Simulation summary

optB88-vdW//rev-vdW-DF2 run on elementary step *CH3OH → *CH2OH + *H on Rh(211) in the presence of 1.7 adsorbed MeCp per nm², surface cell area 1.78 nm² (remark: the same calculation in rev-vdW-DF2 missed its lab check on clean surfaces' barriers; the layer has a lower arrangement that the search missed; any barrier to entering the layer is left out) finished: E_TS − E(gas-phase reactant) = -0.20 eV
optB88-vdW//rev-vdW-DF2 run on the reaction Ru(acac)2(CO)2* → Ru(CH3C(O)CHC(CH2)O)(acac)(CO)2* + H* on Ru(10-15) precovered with 10.6 B per nm², 1.69 nm² cell, acac: acetylacetonate (remark: the same calculation in rev-vdW-DF2 missed its lab check on clean surfaces' barriers; the search may have missed a lower arrangement of the layer) finished: E_TS − E(gas-phase reactant) = -2.35 eV
RPBE//rev-vdW-DF2 run on the reaction Mo(N(CH3)2)4* → Mo(N(CH3)2)3* + N(CH3)2* on Mo(321) precovered with 10.8 H per nm², 1.67 nm² cell finished: E_TS − E(gas-phase reactant) = 0.78 eV
r²SCAN+rVV10//rev-vdW-DF2 run on splitting of surface-bound HI into hydrogen and iodine adatoms on the (111) face of iridium already carrying 7.8 CO per square nanometer, surface cell area 1.03 nm² (remark: the same calculation in rev-vdW-DF2 missed its lab check on clean surfaces' barriers; the layer rearranges into a higher form than its reference, and a lower one may exist; any barrier to entering the layer is left out; the saddle is mainly another motion than the bond's breaking) finished: E_TS − E(gas-phase reactant) = -0.47 eV
optB88-vdW//rev-vdW-DF2 run on SiH3N(CH3)2* dissociation to N(CH3)2* and SiH3* on the Si-terminated CoSi2(111) surface at a precoverage of 5.4 Co nm⁻², surface cell area 1.12 nm² (remark: the same calculation in rev-vdW-DF2 missed its lab check on clean surfaces' barriers) finished: E_TS − E(gas-phase reactant) = -1.46 eV
r²SCAN+rVV10//rev-vdW-DF2 run on dissociation of adsorbed SiCl2 into adsorbed SiCl and Cl on the N-covered, Si-terminated Mo3Si(110) surface (14.8 N nm⁻²), surface cell area 1.35 nm² (remark: the same calculation in rev-vdW-DF2 missed its lab check on clean surfaces' barriers; the layer has a lower arrangement that the search missed; the surface itself rearranges; may include a further rebuilding of the surface; any barrier to entering the layer is left out) finished: E_TS − E(gas-phase reactant) = -2.14 eV
rev-vdW-DF2 run on reaction Ti(N(CH3)2)2Cl2* → Ti(N(CH3)2)2Cl* + Cl* on Si-terminated C54-TiSi2(111) precovered with 8.8 Cl per nm², surface cell area 1.36 nm² (remark: this method missed its lab check on clean surfaces' barriers; the barrier may be too high, as the path starts above the reactants' lowest state; the saddle has no imaginary mode on a rigid slab; the surface itself rearranges; counts from the reactant's rearranged layer; the top may be too high, as its layer is in a higher form than the reactant's; the search may have missed a lower arrangement of the layer; may include a further rebuilding of the surface) finished: E_TS − E(gas-phase reactant) = 1.22 eV